DFT results

Calculations on a Mn interstitial defect ($\mathrm{Mn_{i}}$) in diamond-cubic Ge (space group No. 227) (at the measured lattice, charge +1, spin 2, about C3v symmetry, nucleus: Ge with 4 Ge at 2.44 to 2.45 Å, 6.32 Å from the atom with the most spin, mean of 6 alike) with DD-PBE0 on HSE06 geometries (remark: the isotropic part lacks core polarization) yield an a$_{iso}$(⁷³Ge) of 1.40 MHz and a b(⁷³Ge) (hyperfine tensor with A∥ = a + 2b) of -0.05 MHz.
Calculations on vanadium (V, which isn't a vacancy) on Ge's site in rutile GeO2 (space group P42/mnm) (charge -1, spin 1, about D2h symmetry, nucleus: Ge with 6 O at 1.85 to 1.93 Å, 3.42 Å from the atom with the most spin, mean of 4 alike) with PBEsol on HSE06 geometries (remark: the isotropic part lacks core polarization) yield an a$_{iso}$(⁷³Ge) of -7.70 MHz and a b(⁷³Ge) (hyperfine tensor with A∥ = a + 2b) of -0.12 MHz.
With DD-PBE0 on HSE06 geometries, we obtain for Ag at the Si position ($\mathrm{Ag_{Si}}$) in zinc-blende Si$_{0.5}$Ge$_{0.5}$ (an ordered alloy, charge 0, spin 1/2, about Cs symmetry, nucleus: Ge with 3 Si at 2.35 to 2.40 Å and 1 Ag at 2.51 Å, 4.02 Å from the atom with the most spin) (remark: not the lowest state that a search found; not HSE06's ground state; may be spin-contaminated; sensitive to the k-mesh; rough, as it's sensitive to the k-mesh; the isotropic part lacks core polarization) an a$_{iso}$(⁷³Ge) of 34.8 MHz and a b(⁷³Ge) (hyperfine tensor with A∥ = a + 2b) of 9.61 MHz.